Calculated properties

DFT (PBEsol) gives interstitial silver diffusion in α-quartz germanium dioxide (path: the lowest for long-range travel along one line, charge +1) (remark: not checked against measurements) a migration energy of 0.17 eV, a migration volume (positive if pressure raises the barrier) of 3.5 Å^3, a ∂Em/∂ε_biax in the (001) plane, tensile strain positive of -21 meV/%, a min. dE_m/dε over orientations (uniaxial stress ∥ [100], tensile ε > 0) of -50 meV/% and a maximum strain derivative of the migration barrier over orientations, uniaxial stress along [100] (tensile strain positive) of 14 meV/%.
r2SCAN meta-GGA predicts that vacancy-mediated migration of lithium in cubic IrAl [Pm-3m] (Ir-site substitutional–vacancy pair, vacancy also on the Ir site) (remark: not checked against measurements; the ideal crystal is unstable in this method; an upper bound; activation energies built on it missed their lab check) has a migration barrier in all three dimensions of 4.86 eV and a highest transition-state energy among the impurity hops, referenced to the ground-state impurity–vacancy complex of 1.82 eV.
RPBE on r2SCAN geometries gives interstitial cadmium diffusion in orthorhombic TiSi2 (titanium disilicide) [Cmcm] (a < c < b) (remark: not checked against measurements) a diffusion barrier along [100] of 1.31 eV, a migration energy in the (010) plane of 1.43 eV, an upper bound on the migration barrier for three-dimensional diffusion of 1.74 eV, a solution energy at the highest saddle point, relative to bulk Cd of 6.79 eV, a true interstitial energy above the ground-state configuration on a host lattice site of 0.98 eV and an interstitial migration energy Em along a path that never takes a substitutional site of 1.45 eV.
optB86b-vdW on r2SCAN geometries gives vacancy-mediated migration of iridium in hexagonal TaN (tantalum nitride) [P-6m2] (N-site substitutional–vacancy pair, vacancy also on the N site) (remark: not checked against measurements; activation energies built on it missed their lab check) a migration energy in the (001) plane of 3.74 eV, an upper bound on the migration barrier for three-dimensional diffusion of 4.28 eV and a highest transition-state energy among the impurity hops, referenced to the ground-state impurity–vacancy complex of 3.74 eV.